Simulation summary

| crystal | space group | case | theory | energy of formation [eV] |
|---|---|---|---|---|
| Sc2RuHg | P4/mmm | neutral vacant Sc site (Va_Sc), scandium chemical potential at its upper limit | r2SCAN | 3.14 |
| In3AsSe6 | P-1 | neutral Se vacancy, Se-rich | HSE06+D3 | 1.68 |
| α-BiTaO4 | - | neutral vacant O site (Va_O), oxygen chemical potential at its upper limit | r2SCAN | 4.39 |
| BaAgO2 | P4/mmm | neutral vacant O site (Va_O), oxygen chemical potential at its upper limit | r2SCAN | 1.36 |